Computed values

With r²SCAN+rVV10, we obtain for the band of the symmetric C-H stretch of CH3 bonded to N (6 modes per cell) at the reacting site after the step B-O-H* + Hf(NMe2)4 → B-O-Hf(NMe2)3* + HNMe2 (earlier: BCl3 binds at O-H and loses Cl as HCl, then H2O replaces the grafted group's Cl with OH, releasing HCl (twice)) on SiO<sub>2</sub>(101) (α-cristobalite, 4.9 single silanols/nm²) (lateral cell size 1.6 nm²) (remark: such values missed their lab check in r2SCAN+rVV10; the product may have lower forms) a lowest harmonic frequency in the band of 2925 cm⁻¹ and an upper end of the band's harmonic frequency range of 2947 cm⁻¹.